Calculated properties

compound  case  method  quadrupole coupling eQVzz/h of ²⁷Al [MHz]  net spin on the atom (in its Voronoi cell) [electrons]
theta-aluminum(III) oxide  complex of a nitrogen-for-oxygen substitution and a silicon-for-aluminum substitution, charge +1, spin 1/2, on the Al site with 4 O at a mean 1.77 Å and the O site with 3 Al at a mean 1.79 Å, about C1 symmetry, nucleus: Al with 5 O at 1.87 to 2.00 Å and 1 N at 1.97 Å, 1.97 Å from the atom with the most spin  r2SCAN on HSE06 geometries  3.69  -0.005
aluminium nitride (AlN)  complex of a hafnium-for-aluminum substitution and a magnesium-for-aluminum substitution, charge -1, spin 1/2, about Cs symmetry, nucleus: Al with 4 N at 1.89 to 1.93 Å, 2.98 Å from the atom with the most spin, mean of 2 alike  PBEsol on HSE06 geometries  -1.48  0.104